formula & space group & theory & highest zone-center phonon frequency of the computed cell [cm-1] \\
\hline
ordered SnSe$_{0.25}$S$_{0.75}$ & Pm-3m, #221 & SevenNet-0 (machine-learned potential) & 73.74 \\